Calculated properties

1. barium calcium telluride (Ba4CaTe5), (11-20)-oriented film, about 10 Å thick ({110} on the underlying cubic axes), with Pb for the outermost Ba: r2SCAN meta-GGA electron affinity 4.04 eV
2. SnPt2S2Se4 [Cm], Sn_Pt^{0} (next to 6 Se), 36-atom cell: BEEF-vdW computed widest gap near the Fermi level 0.617 eV, computed gap between filled and empty levels 0.617 eV
3. MgYScAl intermetallic [F-43m]: DFT-LDA (remark: doubtful: it includes the strain energy of another functional's geometry) formation energy -0.29 eV per atom
4. calcium cadmium oxide (Ca2CdO3), (001)-oriented film, about 10 Å thick ({110} on the underlying cubic axes), with Sr for the outermost Ca: DFT (PBEsol) computed smallest direct gap 1.261 eV
5. Ca3Ni2Ga3 intermetallic [C2/m], (010)-oriented surface, 6.1 Å film: DFT (PBEsol) work function 3.59 eV
6. HfSnS2Se2 [C2/m], P_S (next to 3 Sn), 1 in 8: PBEsol+SOC (remark: doubtful: the moment doesn't fit the electron count, so bands are partly filled on this k-mesh) net spin moment of the cell 0.785 μB, largest spin moment on one atom 0.136 μB, largest orbital moment on one atom, in size 0.007 μB
7. yttrium germanide (Y5Ge4) [C2/m]: MACE-MPA-0 (machine-learned potential) elastic Debye temperature 334.4 K
8. iron germanide (Fe3Ge) [Fm-3m], Au_Fe (next to 8 Fe), 1 in 24: N12 density of states within about 0.4 eV of the Fermi level 0.914 states/eV per atom, spin polarisation near the Fermi level -7.43 %, net spin moment of the cell 38 μB, largest spin moment on one atom 2.458 μB